Calculated properties

formula & symmetry & system & functional & remark & A_dip(⁴⁷Ti) (A∥ = A_iso + 2A_dip) [MHz] \\
\hline
cubic diamond (C) & - & Ti_C, charge -1, spin 1/2, about D2d symmetry, nucleus: Ti with 12 C at 1.85 to 2.58 Å, part of the defect and with the most spin & PBEsol on HSE06 geometries & transition-metal guests' couplings missed their lab check; the orbital term is left out, and may be large & 9.66 \\
monoclinic HfO2 & P21/c & Ti on Hf's site, charge -2, spin 1, about C1 symmetry, nucleus: Ti with 7 O at 2.14 to 2.34 Å, part of the defect and with the most spin & DD-PBE0 on HSE06 geometries & transition-metal guests' couplings missed their lab check; the orbital term is left out, and may be large & -2.96 \\
rutile TiO2 & P42/mnm & vacancy of O, charge +1, spin 1/2, about Cs symmetry, nucleus: Ti with 5 O at 1.75 to 1.98 Å, 2.84 Å from the atom with the most spin & r²SCAN on HSE06 geometries & hardly checked against measurements for such a metal; the defect's images may have set the spin's place; its structure isn't quite that of the measured centre; the orbital term is left out, and may be large; in a test radical the isotropic part was over 25% off the all-electron value & -1.02 \\
β-Si3N4 & - & Ti_Si-H_i pair, charge -2, spin 1/2, about Cs symmetry, nucleus: Ti with 1 H at 1.78 Å and 4 N at 1.93 to 2.07 Å, part of the defect and with the most spin & PBEsol on HSE06 geometries & transition-metal guests' couplings missed their lab check; the orbital term is left out, and may be large & 12.7 \\
4H-SiC & - & Ti_i, 4H polytype, charge +2, spin 1, about C3v symmetry, nucleus: Ti with 6 C at 2.09 to 2.34 Å and 6 Si at 2.22 to 2.53 Å, part of the defect and with the most spin & PBEsol on HSE06 geometries & transition-metal guests' couplings missed their lab check; the orbital term is left out, and may be large & 3.15 \\
monoclinic ZrO2 & P21/c & Ti on Zr's site, charge -2, spin 1, about C1 symmetry, nucleus: Ti with 7 O at 2.15 to 2.35 Å, part of the defect and with the most spin & r²SCAN on HSE06 geometries & transition-metal guests' couplings missed their lab check; the orbital term is left out, and may be large; in a test radical the isotropic part was over 25% off the all-electron value & -2.74 \\